DFT results

transition-state theory on rev-vdW-DF2//r2SCAN+rVV10 run on Au(111) with 0.9×10¹⁴ F/cm² on its terrace, etch step *AuF + *F → AuF2(g) (the Au is an adatom, and takes F from the terrace), A = 1.16 nm² per surface cell (remark: not checked against measurements; the products lie above the transition state) finished: log10 of the first-order rate constant k (s⁻¹) for crossing the barrier at 25 °C = 8.3, log10 of the first-order rate constant k (s⁻¹) for crossing the barrier at 250 °C = 10.2, log10 of the first-order rate constant k (s⁻¹) for crossing the barrier at 600 °C = 11.1
transition-state theory on r2SCAN+rVV10 run on otherwise hydrogen-terminated Ge(001) 2x1 surface, reaction SiH2CH3* + H* → SiH2* + CH4(g) (elimination from an adsorbed fragment; the group's CH3 leaves with the other site's H) at neighbouring atoms of two dimers in one row (Ge-SiH2CH3 and Ge-H), lateral cell area of 2.56 nm² (remark: not checked against measurements; a lower path may exist; a spin crossing wasn't calculated; a state with two lone dangling bonds may have a lower, spin-polarized form) finished: base-10 logarithm of the barrier-crossing rate constant in s⁻¹ at 300 °C = -8.8, base-10 logarithm of the barrier-crossing rate constant in s⁻¹ at 400 °C = -5.6, base-10 logarithm of the barrier-crossing rate constant in s⁻¹ at 500 °C = -3.3
transition-state theory on rev-vdW-DF2//r2SCAN+rVV10 run on β-Si3N4(0001) slab with 6.0 NH2 and 6.0 NH surface sites per nm², reaction N-SiBr3* + NH3 → N-SiBr2(NH2)* + HBr (co-reactant's ligand exchange; following N-H* + SiBr4 → N-SiBr3* + HBr; the grafted Si is bonded to one NH of the surface), lateral cell size 1.50 nm² (remark: r2SCAN+rVV10 missed its lab check on barriers; the products lie above the transition state) finished: log_10 k(300 °C) for barrier crossing by the adsorbed reactant (k in s⁻¹) = 9.5, log_10 k(400 °C) for barrier crossing by the adsorbed reactant (k in s⁻¹) = 10.2
transition-state theory on HSE06-D3(BJ)//r2SCAN+rVV10 run on α-cristobalite SiO2(101) surface with 4.9 single silanol groups/nm², reaction Si-O-H* + SiCl4 → Si-O-SiCl3* + HCl (next cycle's ligand exchange; following O-H* + SiCl4 → O-SiCl3* + HCl and then O-SiCl3* + H2O → O-SiCl2(OH)* + HCl and then O-SiCl2(OH)* + H2O → O-SiCl(OH)2* + HCl and then O-SiCl(OH)2* + H2O → O-Si(OH)3* + HCl; the grafted Si is bonded to one O of the surface), lateral cell size 1.63 nm² (remark: r2SCAN+rVV10 missed its lab check on barriers; a higher saddle may lie on the way) finished: log_10 k(300 °C) for barrier crossing by the adsorbed reactant (k in s⁻¹) = 4.6, log_10 k(400 °C) for barrier crossing by the adsorbed reactant (k in s⁻¹) = 5.6
transition-state theory on r2SCAN+rVV10 run on hydroxylated (0001) surface of α-Al2O3 with a bridging OH density of 15.3 nm⁻², reaction O-H* + Fe(iPr-amd)2 → O-Fe(iPr-amd)* + HiPr-amd (first ligand exchange; iPr-amd = N,N'-diisopropylacetamidinato), lateral cell area of 1.37 nm² (remark: this method missed its lab check on barriers; crowded by its periodic images; the products lie above the transition state) finished: base-10 logarithm of the rate constant (s⁻¹) at 100 °C, with the adsorbed state as the initial state = 10.0, base-10 logarithm of the rate constant (s⁻¹) at 200 °C, with the adsorbed state as the initial state = 10.6, base-10 logarithm of the rate constant (s⁻¹) at 300 °C, with the adsorbed state as the initial state = 11.0, base-10 logarithm of the rate constant (s⁻¹) at 400 °C, with the adsorbed state as the initial state = 11.2
transition-state theory on HSE06-D3(BJ)//r2SCAN+rVV10 run on Si(100)-(2×1) fully terminated by H–Si–Si–NH2 dimers, all oriented the same way along the row, reaction N-H* + Sn(NMe2)4 → N-Sn(NMe2)3* + HNMe2 (first ligand exchange), lateral cell size 1.18 nm² (remark: r2SCAN+rVV10 missed its lab check on barriers) finished: log_10 k(100 °C) for barrier crossing by the adsorbed reactant (k in s⁻¹) = 6.5, log_10 k(200 °C) for barrier crossing by the adsorbed reactant (k in s⁻¹) = 7.7, log_10 k(300 °C) for barrier crossing by the adsorbed reactant (k in s⁻¹) = 8.6, log_10 k(400 °C) for barrier crossing by the adsorbed reactant (k in s⁻¹) = 9.1
transition-state theory on RPBE//r2SCAN+rVV10 run on clean GaN(0001) with N adatoms, strained by −1.5% in its plane, reaction 2 N (adatoms) → N2(g) (desorption of a group V dimer) at two adatoms in neighbouring hollows (bare N and bare N), not counting the cost of moving one adatom there from the 2×2 pattern, 1.02 nm² cell (remark: not checked against measurements; a spin crossing wasn't calculated; a structure isn't fully relaxed; its electronic state is in doubt; the forward barrier counts from a state in which a bond has already changed; the path was followed in a higher electronic state) finished: log10 of the rate constant in s⁻¹ from an intermediate at 700 °C = -0.7, log10 of the rate constant in s⁻¹ from an intermediate at 900 °C = 1.8, log10 of the rate constant in s⁻¹ from an intermediate at 1100 °C = 3.6
transition-state theory on r2SCAN+rVV10 run on hydroxylated anatase TiO2(001), with 4.7 terminal OH per nm², reaction O-H* + O-Ti(OH)3* → (O)2Ti(OH)2* + H2O (condensation; following O-H* + TiCl4 → O-TiCl3* + HCl and then O-TiCl3* + H2O → O-TiCl2(OH)* + HCl and then O-TiCl2(OH)* + H2O → O-TiCl(OH)2* + HCl and then O-TiCl(OH)2* + H2O → O-Ti(OH)3* + HCl; the grafted Ti is bonded to two O of the surface), 1.28 nm² cell (remark: not checked against measurements; the products lie above the transition state) finished: base-10 logarithm of the barrier-crossing rate constant in s⁻¹ at 100 °C = 7.7, base-10 logarithm of the barrier-crossing rate constant in s⁻¹ at 200 °C = 8.6, base-10 logarithm of the barrier-crossing rate constant in s⁻¹ at 300 °C = 9.3, base-10 logarithm of the barrier-crossing rate constant in s⁻¹ at 400 °C = 9.7
transition-state theory on ωB97M-V//r2SCAN+rVV10 run on bare amorphous HfO2, etch step SOCl2(g) → Cl (on 1 Hf) + SOCl (on 1 Hf and 1 O), with the surface's O-Hf formed, and Hf-O parted (SOCl2 breaking its S-Cl bond), 1.19 nm² cell (remark: not checked against measurements; one patch of a glass that a learned potential made) finished: base-10 logarithm of the forward rate constant in s⁻¹ at 25 °C, with the adsorbed state as the initial state = 4.4, base-10 logarithm of the forward rate constant in s⁻¹ at 250 °C, with the adsorbed state as the initial state = 7.7, base-10 logarithm of the forward rate constant in s⁻¹ at 600 °C, with the adsorbed state as the initial state = 9.4
transition-state theory on rev-vdW-DF2//r2SCAN+rVV10 run on hydroxylated hexagonal La2O3(0001), with 10.0 OH per nm², reaction O-ZrCl3* + H2O → O-ZrCl2(OH)* + HCl (co-reactant's ligand exchange; following O-H* + ZrCl4 → O-ZrCl3* + HCl; the grafted Zr is bonded to one O and two OH of the surface), 1.20 nm² cell (remark: r2SCAN+rVV10 missed its lab check on barriers; the barrier may be largely the molecule's release from another site; the products lie above the transition state) finished: base-10 logarithm of the rate constant (s⁻¹) at 400 °C, with the adsorbed state as the initial state = 6.9
transition-state theory on rev-vdW-DF2//r2SCAN+rVV10 run on clean (110) surface of GaAs, reaction Al(CH3)3(g) → Al(CH3)2* + CH3* (dissociative adsorption; Al(CH3)2 goes to the Ga atom and CH3 to the As atom) at two top atoms that face each other across a trough (bare Ga and bare As), lateral cell area of 1.35 nm² (remark: r2SCAN+rVV10 missed its lab check on barriers) finished: base-10 logarithm of the rate constant (s⁻¹) at 400 °C, with the adsorbed state as the initial state = -1.5, base-10 logarithm of the rate constant (s⁻¹) at 550 °C, with the adsorbed state as the initial state = 1.2, base-10 logarithm of the rate constant (s⁻¹) at 700 °C, with the adsorbed state as the initial state = 3.1
transition-state theory on RPBE//r2SCAN+rVV10 run on (100) surface of Si0.5Ge0.5 whose dimers each carry OH on silicon and H on germanium, on alternate sides of the row, etch step (*Ge)2(*GeH)Si(OH) + HF(g) + H2O(g) → (*Ge)2SiF(OH) + *GeH2 + H2O(g) (HF breaking the Si-Ge dimer bond, with H2O as the proton's relay), cleavage of the 2.46 Å bond of the Si initially coordinated by O at 1.66 Å and Ge at 2.39, 2.39 and 2.46 Å, cell area 1.22 nm² (remark: r2SCAN+rVV10 missed its lab check on barriers; one random arrangement of the alloy; this method's largest rise lies between other states) finished: log10 of the forward rate constant (s⁻¹) at 25 °C, starting from the adsorbed reactant = -8.2, log10 of the forward rate constant (s⁻¹) at 250 °C, starting from the adsorbed reactant = -0.3, log10 of the forward rate constant (s⁻¹) at 600 °C, starting from the adsorbed reactant = 3.8
transition-state theory on HSE06-D3(BJ)//r2SCAN+rVV10 run on hydroxylated ZnO (wurtzite) (0001), 5.6 bridging OH/nm^2, reaction OH* + NH3 → NH2* + H2O (surface group's replacement), lateral cell area of 1.08 nm² (remark: not checked against measurements; the polar slab has an unscreened field; the product isn't quite the equation's; the products lie above the transition state) finished: base-10 logarithm of the rate constant (s⁻¹) at 100 °C, with the adsorbed state as the initial state = 7.7, base-10 logarithm of the rate constant (s⁻¹) at 200 °C, with the adsorbed state as the initial state = 8.6, base-10 logarithm of the rate constant (s⁻¹) at 300 °C, with the adsorbed state as the initial state = 9.2, base-10 logarithm of the rate constant (s⁻¹) at 400 °C, with the adsorbed state as the initial state = 9.6
transition-state theory on RPBE//r2SCAN+rVV10 run on α-AlF3 (01-12) surface with one additional AlF3 unit on it, ligand transfer F* + Hhfac → hfac* + HF, which hands hfac to the added Al atom (originally bonded to 5 F), A = 1.92 nm² per surface cell (remark: r2SCAN+rVV10 missed its lab check on barriers; a higher saddle may lie on the way; a lower path may exist; the barrier may be largely the molecule's release from another site) finished: base-10 logarithm of the forward rate constant in s⁻¹ at 150 °C, with the adsorbed state as the initial state = -11.9, base-10 logarithm of the forward rate constant in s⁻¹ at 250 °C, with the adsorbed state as the initial state = -7.2, base-10 logarithm of the forward rate constant in s⁻¹ at 350 °C, with the adsorbed state as the initial state = -4.0
transition-state theory on HSE06-D3(BJ)//r2SCAN+rVV10 run on otherwise clean InAs(110) surface, reaction Cl* + H* → HCl(g) (recombinative desorption) at two top atoms that face each other across a trough (In-Cl and As-H), lateral cell area of 1.57 nm² (remark: r2SCAN+rVV10 missed its lab check on barriers; the products lie above the transition state) finished: base-10 logarithm of the barrier-crossing rate constant in s⁻¹ at 400 °C = 8.9, base-10 logarithm of the barrier-crossing rate constant in s⁻¹ at 550 °C = 9.5, base-10 logarithm of the barrier-crossing rate constant in s⁻¹ at 700 °C = 10.0
transition-state theory on HSE06-D3(BJ)//r2SCAN+rVV10 run on hydroxylated monoclinic ZrO2(001), with 7.5 bridging OH per nm², reaction O-H* + ZnEt2 → O-ZnEt* + C2H6 (first ligand exchange), 1.07 nm² cell (remark: r2SCAN+rVV10 missed its lab check on barriers) finished: log_10 k(100 °C) for barrier crossing by the adsorbed reactant (k in s⁻¹) = 6.0, log_10 k(200 °C) for barrier crossing by the adsorbed reactant (k in s⁻¹) = 7.4, log_10 k(300 °C) for barrier crossing by the adsorbed reactant (k in s⁻¹) = 8.3, log_10 k(400 °C) for barrier crossing by the adsorbed reactant (k in s⁻¹) = 8.9